DFT results

According to HSE06 with spin–orbit coupling, hole transport in Al2Sr3N4 (Pnna, no. 52) has a Seebeck coefficient at 900 K (doping 1e+18 per cm³) of 777 μV/K, a Seebeck coefficient at 900 K (doping 1e+19 per cm³) of 578 μV/K, a Seebeck coefficient at 900 K (doping 1e+20 per cm³) of 379 μV/K and a Seebeck coefficient at 900 K (doping 1e+21 per cm³) of 175 μV/K. According to HSE06 with spin–orbit coupling, hole transport in BTe (R-3m, no. 166) has a Seebeck coefficient at 900 K (doping 1e+18 per cm³) of 606 μV/K, a Seebeck coefficient at 900 K (doping 1e+19 per cm³) of 408 μV/K, a Seebeck coefficient at 900 K (doping 1e+20 per cm³) of 214 μV/K and a Seebeck coefficient at 900 K (doping 1e+21 per cm³) of 62 μV/K. At the HSE06 with spin–orbit coupling level, hole transport in NaLi3N4H8 (I-4, no. 82) shows a Seebeck coefficient at 900 K (doping 1e+18 per cm³) of 881 μV/K, a Seebeck coefficient at 900 K (doping 1e+19 per cm³) of 682 μV/K, a Seebeck coefficient at 900 K (doping 1e+20 per cm³) of 484 μV/K and a Seebeck coefficient at 900 K (doping 1e+21 per cm³) of 284 μV/K. At the r2SCAN with spin–orbit coupling level, hole transport in AlGa7As8 (F-43m, no. 216) shows a Seebeck coefficient at 900 K (doping 1e+18 per cm³) of 624 μV/K, a Seebeck coefficient at 900 K (doping 1e+19 per cm³) of 435 μV/K, a Seebeck coefficient at 900 K (doping 1e+20 per cm³) of 249 μV/K and a Seebeck coefficient at 900 K (doping 1e+21 per cm³) of 106 μV/K. According to HSE06 with spin–orbit coupling, mobile electrons in SnPtTe (Pca2_1, no. 29) has a Seebeck coefficient at 900 K (doping 1e+18 per cm³) of 64 μV/K, a Seebeck coefficient at 900 K (doping 1e+19 per cm³) of 23 μV/K, a Seebeck coefficient at 900 K (doping 1e+20 per cm³) of -161 μV/K and a Seebeck coefficient at 900 K (doping 1e+21 per cm³) of -90 μV/K. At the HSE06 with spin–orbit coupling level, hole transport in cesium permanganate (CsMnO4) (Pnma, no. 62) (remark: The holes are so heavy that they may hop rather than move in bands, which the calculation assumes) shows a Seebeck coefficient at 900 K (doping 1e+18 per cm³) of 902 μV/K, a Seebeck coefficient at 900 K (doping 1e+19 per cm³) of 704 μV/K, a Seebeck coefficient at 900 K (doping 1e+20 per cm³) of 506 μV/K and a Seebeck coefficient at 900 K (doping 1e+21 per cm³) of 307 μV/K. According to HSE06 with spin–orbit coupling, mobile electrons in Y2SrSi2S8 (Cc, no. 9) has a Seebeck coefficient at 900 K (doping 1e+18 per cm³) of -761 μV/K, a Seebeck coefficient at 900 K (doping 1e+19 per cm³) of -562 μV/K, a Seebeck coefficient at 900 K (doping 1e+20 per cm³) of -364 μV/K and a Seebeck coefficient at 900 K (doping 1e+21 per cm³) of -163 μV/K. At the r2SCAN with spin–orbit coupling level, hole transport in Al2CTe (I-42d, no. 122) (remark: The undoped crystal's own electrons and holes change the coefficient by 10 μV/K or more up to 10¹⁸ per cm³ at 900 K, and the second set's often at heavier doping and lower temperature too. Those values hang on the gap, and on giving electrons and holes the same relaxation time. r2SCAN usually makes a gap too narrow. HSE06 gives these bands a gap of 1.26 eV) shows a Seebeck coefficient at 900 K (doping 1e+18 per cm³) of 618 μV/K, a Seebeck coefficient at 900 K (doping 1e+19 per cm³) of 558 μV/K, a Seebeck coefficient at 900 K (doping 1e+20 per cm³) of 363 μV/K and a Seebeck coefficient at 900 K (doping 1e+21 per cm³) of 176 μV/K.